First-principles data

SrY2Sn9 (P4/mmm), 119Sn Mössbauer effect by DFT-r2SCAN -> average Mössbauer isomer shift (IS) referenced to CaSnO3 or SnO2 2.52 mm/s
BaMg3Sn3 (P2_1/m), 119Sn Mössbauer effect by DFT-r2SCAN -> average Mössbauer isomer shift (IS) referenced to CaSnO3 or SnO2 2.15 mm/s
Sr2Rh3PtSn4 (P-4m2), 119Sn Mössbauer effect by DFT-r2SCAN -> average Mössbauer isomer shift (IS) referenced to CaSnO3 or SnO2 1.72 mm/s
Zr2Rh3Sn2 (R3m), 119Sn Mössbauer effect by DFT-r2SCAN -> average Mössbauer isomer shift (IS) referenced to CaSnO3 or SnO2 1.45 mm/s
BaIrSn5 (P4/mmm), 119Sn Mössbauer effect by DFT-r2SCAN -> average Mössbauer isomer shift (IS) referenced to CaSnO3 or SnO2 2.39 mm/s
Ba2La3Sn4 (P2_1/c), 119Sn Mössbauer effect by DFT-r2SCAN -> average Mössbauer isomer shift (IS) referenced to CaSnO3 or SnO2 1.94 mm/s
Sn8Sb4Te3 (C2/m), 119Sn Mössbauer effect by r2SCAN+rVV10 -> average Mössbauer isomer shift (IS) referenced to CaSnO3 or SnO2 3.01 mm/s
ordered Rb0.5K1.5CdSn (Pm), 119Sn Mössbauer effect by DFT-r2SCAN -> average Mössbauer isomer shift (IS) referenced to CaSnO3 or SnO2 2.07 mm/s
HfZrSnN (P-6m2), 119Sn Mössbauer spectrum by DFT-r2SCAN -> average Mössbauer isomer shift (IS) referenced to CaSnO3 or SnO2 1.97 mm/s
Sr2NiPt4Sn3 (P-4m2), 119Sn Mössbauer effect by DFT-r2SCAN -> average Mössbauer isomer shift (IS) referenced to CaSnO3 or SnO2 1.66 mm/s
Sn4Bi2P (R-3m), 119Sn Mössbauer spectrum by r2SCAN+rVV10 -> average Mössbauer isomer shift (IS) referenced to CaSnO3 or SnO2 2.73 mm/s
Pr3Rh4Sn13 (Pm-3n), 119Sn Mössbauer spectrum by DFT-r2SCAN -> average Mössbauer isomer shift (IS) referenced to CaSnO3 or SnO2 2.15 mm/s
La2PtSn2 (C2/m), 119Sn Mössbauer spectrum by DFT-r2SCAN -> average Mössbauer isomer shift (IS) referenced to CaSnO3 or SnO2 1.87 mm/s
SmMn6Sn6 (P6/mmm), 119Sn Mössbauer effect by DFT-r2SCAN -> average Mössbauer isomer shift (IS) referenced to CaSnO3 or SnO2 1.95 mm/s
ordered SnSe0.5S1.5 (R-3m), 119Sn Mössbauer effect by r2SCAN+rVV10 -> average Mössbauer isomer shift (IS) referenced to CaSnO3 or SnO2 1.14 mm/s
MgPd2Sn2 (Pmmn), 119Sn Mössbauer effect by DFT-r2SCAN -> average Mössbauer isomer shift (IS) referenced to CaSnO3 or SnO2 1.85 mm/s
ordered LaPd2Sn1.5Ge0.5 (P-4m2), 119Sn Mössbauer effect by DFT-r2SCAN -> average Mössbauer isomer shift (IS) referenced to CaSnO3 or SnO2 1.75 mm/s
NiIr2Sn4 (R-3m), 119Sn Mössbauer effect by DFT-r2SCAN -> average Mössbauer isomer shift (IS) referenced to CaSnO3 or SnO2 1.74 mm/s
BaAu4Sn4 (C2/m), 119Sn Mössbauer spectrum by DFT-r2SCAN -> average Mössbauer isomer shift (IS) referenced to CaSnO3 or SnO2 2.29 mm/s
In8GaSn5 (I-4), 119Sn Mössbauer effect by DFT-r2SCAN -> average Mössbauer isomer shift (IS) referenced to CaSnO3 or SnO2 2.64 mm/s
SrMgSn (P-62m), 119Sn Mössbauer effect by DFT-r2SCAN -> average Mössbauer isomer shift (IS) referenced to CaSnO3 or SnO2 1.84 mm/s
In3Ga4Sn4 (Amm2), 119Sn Mössbauer effect by DFT-r2SCAN -> average Mössbauer isomer shift (IS) referenced to CaSnO3 or SnO2 2.77 mm/s
Y2Pt4InSn3 (P-4m2), 119Sn Mössbauer effect by DFT-r2SCAN -> average Mössbauer isomer shift (IS) referenced to CaSnO3 or SnO2 1.47 mm/s
Eu2Au2Sn5 (P2_1/m), 119Sn Mössbauer effect by DFT-r2SCAN -> average Mössbauer isomer shift (IS) referenced to CaSnO3 or SnO2 2.31 mm/s
HfNb6Sn6 (P6/mmm), 119Sn Mössbauer spectrum by DFT-r2SCAN -> average Mössbauer isomer shift (IS) referenced to CaSnO3 or SnO2 1.78 mm/s
Y5Sn4 (P6_3/mcm), 119Sn Mössbauer effect by DFT-r2SCAN -> average Mössbauer isomer shift (IS) referenced to CaSnO3 or SnO2 1.90 mm/s
La4AlSn8 (Pmm2), 119Sn Mössbauer effect by DFT-r2SCAN -> average Mössbauer isomer shift (IS) referenced to CaSnO3 or SnO2 2.21 mm/s
Ca2NiCu3Sn4 (P-4m2), 119Sn Mössbauer effect by DFT-r2SCAN -> average Mössbauer isomer shift (IS) referenced to CaSnO3 or SnO2 1.87 mm/s
ordered SnI1.5Br0.5 (P-3m1), 119Sn Mössbauer effect by r2SCAN+rVV10 -> average Mössbauer isomer shift (IS) referenced to CaSnO3 or SnO2 4.11 mm/s
Sr3Ag4Sn7 (C2/m), 119Sn Mössbauer effect by DFT-r2SCAN -> average Mössbauer isomer shift (IS) referenced to CaSnO3 or SnO2 2.27 mm/s
KPtSn3 (I4mm), 119Sn Mössbauer effect by DFT-r2SCAN -> average Mössbauer isomer shift (IS) referenced to CaSnO3 or SnO2 2.27 mm/s
Nb4Ni5Sn5 (I-4), 119Sn Mössbauer effect by DFT-r2SCAN -> average Mössbauer isomer shift (IS) referenced to CaSnO3 or SnO2 1.58 mm/s